| compound | space group | system | method | result | experimental value |
|---|---|---|---|---|---|
| hexagonal Ta3W2Al3 | P6_3/mcm, hexagonal | - | DFT-PBE | ρ_calc 12.42 g/cc; atomization energy per atom 6.55 eV/atom; density of states at the Fermi level 0.77 per eV per atom | - |
| rhombohedral Co2O3 | R-3c, rhombohedral | spin-unpolarized | r²SCAN+rVV10 | ρ_calc 6.59 g/cc; atomization energy per atom 5.09 eV/atom | Co2O3 (phase not stated): density = 5.18 g/cm³ (288 to 298 K) |
| Np2Ni13Rh8B6 | Fm-3m | - | DFT-r2SCAN | ρ_calc 10.63 g/cc; atomization energy per atom 5.46 eV/atom; density of states at the Fermi level 0.824 per eV per atom | - |
| orthorhombic LiGeIrO4 | Imma, orthorhombic | - | DFT-PBEsol | ρ_calc 7.41 g/cc | - |
| tetragonal CaYIr4Ge4 | P4/mmm, tetragonal | - | DFT-r2SCAN | ρ_calc 11.14 g/cc; decomposition energy (negative if stable) 9 meV per atom; atomization energy per atom 5.80 eV/atom; density of states at the Fermi level 0.31 per eV per atom | - |
| orthorhombic Cu2Pd5O8 | Immm, orthorhombic | - | DFT-r2SCAN | ρ_calc 6.47 g/cc; decomposition energy (negative if stable) 48 meV per atom; atomization energy per atom 3.98 eV/atom; density of states at the Fermi level 0.48 per eV per atom | - |
| hexagonal BaGaSiH | P6_3mc, hexagonal | - | DFT-r2SCAN | ρ_calc 4.72 g/cc; atomization energy per atom 3.46 eV/atom | - |
| cubic NiSeS | P2_13, cubic | - | DFT-r2SCAN | ρ_calc 5.59 g/cc; decomposition energy (negative if stable) 18 meV per atom; atomization energy per atom 3.74 eV/atom | - |